Computed values

With HSE06 (partly with r²SCAN force constants) + T-matrix and Boltzmann transport, we obtain for an As_In center in ZnInGaO₄ in R3m (modeled as ordered, 1 x 10^20 defects per cm^3 of charge +2, ignoring phonon scattering by free carriers, mean over all directions) (remark: the same calculation in r2SCAN missed its lab check on dopants that give free carriers; the defect's scattering is probably a little low; the real, disordered material conducts heat much less well; probably a little high, from the phonon mesh) an increase in inverse thermal conductivity at 300 K of 7.4 m K/kW.